DFT results

compound & case & theory & remark & result \\
\hline
amorphous InGaZnO4 with a low mass density of 5.24 g cm⁻³ & Zn atom (neighbours O at 1.80, 1.89 and 2.10 Å; nearest metal Ga at 2.63 Å; 2.49 Å from the defect) at an O vacancy (charge +2; the missing O was bonded to 2 Ga and 2 Zn; nearest metals Zn at 1.8 Å, Zn at 2.5 Å, Ga at 2.5 Å, Ga at 2.6 Å and Zn at 3.5 Å) & HSE06 on r2SCAN geometries & such values missed their lab check; a learned potential made the glass; includes a lasting rearrangement of the glass; the sign means little, as η is near 1 & quadrupole coupling C_Q of ⁶⁷Zn -51.2 MHz; field-gradient asymmetry η 0.83 \\
gas-phase reaction SiH(CH3)3 + CH3OH → SiH(CH3)2(OCH3) + CH4 & - & ωB97M-V//ωB97X-D3(BJ) & - & reaction enthalpy at 298 K -106.1 kJ/mol; Gibbs energy of reaction at 100 °C and 1 bar -102.7 kJ/mol; Gibbs energy of reaction at 200 °C and 1 bar -101.1 kJ/mol; Gibbs energy of reaction at 300 °C and 1 bar -99.5 kJ/mol; Gibbs energy of reaction at 400 °C and 1 bar -97.6 kJ/mol \\
bare Mo(110) & tetrakis(dimethylamido)hafnium adsorbed on a full inhibitor layer of aniline (bound by aniline → C6H6N* + ½ H2; 2.6 per nm²), less one molecule per cell,, 1.54 nm² cell & transition-state theory on r2SCAN+rVV10 & not checked against measurements; with estimated vibrations & Arrhenius activation energy of molecular desorption (250 °C) 1.00 eV; log10 of the prefactor of molecular desorption in s⁻¹ (250 °C) 19.1; log10 of the rate constant of molecular desorption in s⁻¹ (150 °C) 7.2; log10 of the rate constant of molecular desorption in s⁻¹ (250 °C) 9.5; log10 of the rate constant of molecular desorption in s⁻¹ (350 °C) 11.0 \\
elemental silver & V_Ag & r²SCAN & the same calculation in PBEsol missed its lab check & relaxation volume -5.6 Å³; slope of the formation energy with tensile biaxial strain in the (111) plane 39 meV/%; slope of the formation energy with tensile strain under uniaxial stress along [100] 5 meV/% \\
one Na interstitial in porous carbon-doped oxide (SiCOH) with a methyl-to-Si ratio of 2/3 & for q = +1, averaged over cells with only the lowest-energy site of each counted & r²SCAN & the glass is a bond-switching model & Bader charge of Na 0.91 e; net spin moment 0 μB \\
slab model of the orthorhombic Pca21 Hf0.5Zr0.5O2 (111) surface (free-standing, 3 cation layers) & P along c, Hf and Zr ordered on alternate planes, F substituted for 4 O per 45 Å² on each face, 2 F per O removed & LDA on r2SCAN+rVV10 geometries & not checked against measurements; it may have no barrier to the lower form; only metastable & vacuum level at the polarization's positive face minus that at its negative face 0.18 eV \\
the gas-phase dissociative electron attachment e⁻ + ZnFBr → ZnBr + F⁻ & - & r2SCAN-D4//ωB97X-D3(BJ) & not checked against measurements & thermochemical threshold energy at 0 K 1.80 eV \\
Ir(111) (one adatom) & reaction Ir(acac)* + Hacac(g) → Ir(acac)2* + 0.5 H2(g) at the added Ir atom (originally bonded to 3 Ir), A = 1.59 nm² per surface cell & rev-vdW-DF2//r2SCAN+rVV10 & not checked against measurements & reaction energy of the ligand's uptake -0.97 eV \\